Computed values

Compound & Symmetry & Case & Functional & Remark & Formation energy relative to that of B's most stable site (extreme Ru-rich limit, where a native defect costs no energy) [eV] & Formation energy relative to that of B's most stable site (extreme Si-rich limit, where a native defect costs no energy) [eV] & Formation energy relative to that of B's most stable site (chemical potentials midway between their two extremes) [eV] \\
\hline
cubic RuSi & Pm-3m & B(i)-V(Ru) associate & DFT (r2SCAN) & not checked against measurements & 1.63 & 0.17 & 0.90 \\